The (110) surface of TiFe2Rh in F-43m (6.2 Å film) was studied in PBEsol (remark: doubtful), where its near-Fermi-level density of states (DOS, window half-width ≈ 0.2 eV) equals 0.821 states/eV per atom, its near-EF spin polarization equals -46.59 % and its maximum local spin moment equals 2.898 μ_B.

Within HSE06, LiSr₃IrO₆ in R3̄c is found to have a maximum local spin moment of 1.047 μ_B.

La₈AgCu₂ in C2/m was studied in PBEsol, where its Debye temperature derived from elastic moduli equals 157.2 K.

Neutral v_Ta (site 2 of 7) in Ta₇NbC₄ in P3m1 (simulation box of 48 atoms) was studied in r2SCAN, where its calculated E_LUMO − E_HOMO equals 0.000 eV.

Within PET-OMAD-S+D3(BJ) (machine-learned potential), Ca₂In₂S₅ in P3̄m1 is found to have a shear modulus (VRH average) of 12.86 GPa, a polycrystalline Young's modulus (Hill) of 35.39 GPa, an elastic stiffness constant C11 of 77.27 GPa, an elastic stiffness constant C12 of 38.64 GPa, an elastic stiffness constant C13 of 31.17 GPa and an elastic stiffness constant C33 of 72.65 GPa.

Within PET-OMat-S (machine-learned potential), PbCdSn₂Te₄ in C2/m (remark: without LO-TO splitting) is found to have a highest Γ-point phonon frequency of 109 1/cm.

CsK₃Te₂Cl₈I₄ in P4̄m2 was studied in r2SCAN, where its strong-absorption edge at α = 10 × 10⁴ cm⁻¹ equals 2.345 eV, its spectral reflectance at 589 nm equals 21.36 %, its real refractive index (589 nm) equals 2.719, its extinction coefficient at 589 nm equals 0.004, its real refractive index (193 nm) equals 1.293 and its extinction coefficient at 193 nm equals 0.335.

A (10-10) film of Zr3RhCo2Ga3 (about 12 Å thick (on the ordered crystal's own axes), with Ni for the outermost Co) was studied in HSE06, where its calculated electronic band gap equals 0.0 eV.